Computed values

| formula | space group | case | functional | remark | result |
|---|---|---|---|---|---|
| rutile SnO2 | - | indium–fluorine complex (InSn–FO), charge +1, spin 1/2, about Cs symmetry, nucleus: Sn with 6 O at 2.00 to 2.17 Å, 2.17 Å from the atom with the most spin | PBEsol on HSE06 geometries | - | net spin within the atom's Voronoi cell -0.005 electrons |
| amorphous In-Ga-Zn-O (In:Ga:Zn = 1:4:1) | - | O atom (bonded to 1 In, 1 Ga and 1 Zn; 2.35 Å from the defect) at an O vacancy holding one H (charge -1; as H on metal; the missing O was bonded to 1 In, 1 Ga and 1 Zn; nearest metals Ga at 1.5 Å, In at 1.8 Å, Zn at 2.3 Å, In at 3.4 Å and Ga at 3.6 Å) | HSE06 on r²SCAN geometries | such values missed their lab check; a learned potential made the glass; metals trap two of the electrons, and in HSE06 such forms are almost never as stable as charge +1 | ¹⁷O NMR quadrupolar coupling parameter C_Q 5.15 MHz |
| amorphous In-Zn-O with In:Zn = 2:1 | - | O atom (bonded to 2 In and 2 Zn; 2.90 Å from the defect) at interstitial H (charge +1; as a hydroxyl; nearest metals In at 2.7 Å, In at 2.8 Å, Zn at 2.8 Å, In at 2.9 Å and In at 3.1 Å) | LAK on r²SCAN geometries | such values missed their lab check; a learned potential made the glass | ¹⁷O NMR quadrupolar coupling parameter C_Q 2.18 MHz |
| orthorhombic Si2N2O | No. 36 | vacancy-mediated carbon diffusion on the nitrogen sublattice, path: the lowest for long-range travel along one line, charge 0 | DFT-PBEsol | not checked against measurements | migration energy 4.83 eV |
| t-phase ZrO2 (space group P42/nmc) with 6.25 cation% Si and 6.25 cation% Ti | - | fully relaxed, single Zr28Si2Ti2O64 SQS | r²SCAN+rVV10 | this method missed its lab check; the monoclinic phase is strongly distorted | energy difference from the monoclinic phase, E − E_monoclinic -14.5 meV per formula unit |
| the reaction Ir(EtCp)(cod)* → Ir(EtCp)* + cod* on Ir(211) precovered with 7.7 NH per nm² | - | 1.82 nm² cell, cod: 1,5-cyclooctadiene | RPBE//rev-vdW-DF2 | the path may rise further; only an estimate, as no saddle converged | transition-state energy referenced to the vapour-phase reactant 2.65 eV |
| gaseous TiCl2(hmds) | - | name: (bis(trimethylsilyl)amido)dichlorotitanium | ωB97M-V//ωB97X-D3(BJ) | not checked against measurements | adiabatic electron affinity (EA_a) 1.56 eV |
| hafnon (HfSiO4) | - | phosphorus–lanthanum complex (PSi–LaHf), charge +1, spin 1/2, about C2v symmetry, nucleus: O with 1 Si at 1.61 Å and 2 Hf at 2.09 to 2.34 Å, 4.18 Å from the atom with the most spin, mean of 2 alike | hybrid DFT (HSE06) | - | oxygen-17 hyperfine interaction tensor eigenvalue closest to zero 5.46 MHz; principal component of A(¹⁷O) with the second-largest magnitude 5.77 MHz; principal component of A(¹⁷O) with the largest absolute value -33.9 MHz; core spin-polarisation contribution to A_iso(¹⁷O) 11.2 MHz |